## calcium metaborate tetrahydrate (P-1, No. 2)
DFT-HSE06 results
electronic dielectric constant: 2.49
optical index n: 1.58
linear birefringence: 0.031
R (below E_g): 0.050
electronic polarizability: 11.2 Å³ per formula unit
expt.: refractive index = 1.572 (frolovite, at 589 nm)

## Sr₅TeSe₄ (I4/m, No. 87)
r2SCAN and r2SCAN+rVV10 results
electronic dielectric constant: 4.87
ε_0 − ε_∞: 5.67
optical index n: 2.21
linear birefringence: 0.000
R (below E_g): 0.142
electronic polarizability: 42.7 Å³ per formula unit

## Ba₃Rh₂O₉ (R-3c, No. 167)
DFT-HSE06 results
electronic dielectric constant: 5.58
optical index n: 2.36
linear birefringence: 0.203
R (below E_g): 0.164
electronic polarizability: 28.9 Å³ per formula unit

## K₂Se₂O₇ (C2/c, No. 15)
DFT-r2SCAN results
electronic dielectric constant: 2.50
ε_0 − ε_∞: 3.44
optical index n: 1.58
linear birefringence: 0.068
R (below E_g): 0.051
electronic polarizability: 14.4 Å³ per formula unit

## BaZr₃O₄F₆ (Fm-3m, No. 225)
DFT-r2SCAN results
electronic dielectric constant: 3.54
ε_0 − ε_∞: 12.2
optical index n: 1.88
linear birefringence: 0.000
R (below E_g): 0.094
electronic polarizability: 18.4 Å³ per formula unit

## SmSnF7 (P21/c)
DFT-r2SCAN results
electronic dielectric constant: 2.19
ε_0 − ε_∞: 3.91
optical index n: 1.48
linear birefringence: 0.006
R (below E_g): 0.037
electronic polarizability: 9.27 Å³ per formula unit

## AgBi(CO₃)₂ (C2/c, No. 15)
DFT-HSE06 results
electronic dielectric constant: 3.42
optical index n: 1.85
linear birefringence: 0.200
R (below E_g): 0.089
electronic polarizability: 14.0 Å³ per formula unit

## MnAlF₅ (C2/c, No. 15)
DFT-HSE06 results
electronic dielectric constant: 2.04
optical index n: 1.43
linear birefringence: 0.010
R (below E_g): 0.031
electronic polarizability: 5.16 Å³ per formula unit